Calculated properties

CoCu7 in Fm-3m; PBEsol+SOC (remark: not the ground state); total magnetic moment per atom: 0.11 μ_B/atom